DFT results

r2SCAN+rVV10 run on LiGa(BO3)(OH)·H2O in No. 9 finished: pressure coefficient of the band gap dE_g/dP = 84.2 meV/GPa, calculated ∂Eg/∂(ln V) = -2.29 eV, calculated change in the smallest direct energy gap per unit volumetric strain = -1.80 eV, bulk modulus = 27.2 GPa
r2SCAN run on Ag2Au4Ba in No. 139 finished: volume per atom = 21.2 A^3/atom
r2SCAN run on Pt4Si3Sr2 in No. 119 finished: NN Pt–Si separation = 2.40 angstrom, NN Sr–Si separation = 3.18 angstrom
r2SCAN run on CSiV3 in No. 62 finished: formation energy from the elements = -0.66 eV/atom
r2SCAN run on TiVW in No. 74 finished: size of the V NMR quadrupolar coupling CQ = 1.78 MHz, highest pure quadrupole resonance frequency of vanadium = 0.350 MHz, principal EFG component Vzz at the W site = 11.7 ×10²¹ V/m², quadrupole asymmetry parameter for tungsten = 0.43
r2SCAN+rVV10 run on Cl2H2Zn in No. 131 finished: mean Bader charge on zinc atoms = 1.18 e, mean Bader charge on hydrogen atoms = 0.00 e, mean Bader charge on chlorine atoms = -0.59 e
r2SCAN+rVV10 run on Cl6GaPaTl in No. 163 finished: formation energy from the elements = -1.70 eV/atom
r2SCAN run on YNbIr2Sb2 in Pmn21 finished: NN Nb–Ir separation = 2.50 angstrom, NN Ir–Sb separation = 2.65 angstrom, NN Y–Ir separation = 2.83 angstrom
r2SCAN run on ordered AuSn0.5Ge0.5 in No. 166 finished: interband ε2 at 3 eV = 6.3, interband ε2 at 5 eV = 3.3
HSE06 run on CsBiZnF6 in P-31c finished: calculated band-gap energy = 5.96 eV
r2SCAN run on Ca2Pd4Ge3 in Cmce finished: interband ε2 at 0.5 eV = 73, interband ε2 at 0.75 eV = 52, interband ε2 at 1 eV = 39, interband ε2 at 1.25 eV = 29, interband ε2 at 1.5 eV = 19, interband ε2 at 2 eV = 13
r2SCAN run on AgAlGa14 in No. 123 finished: number of electrons in occupied 4d states per Ag atom = 9.7, centre of gravity of the occupied Ag 4d states with respect to the Fermi energy = -5.45 eV, number of electrons in occupied 4s states per Ga atom = 1.2, centre of gravity of the occupied Ga 4s states with respect to the Fermi energy = -5.29 eV, number of electrons in occupied 4p states per Ga atom = 1.8, centre of gravity of the occupied Ga 4p states with respect to the Fermi energy = -4.52 eV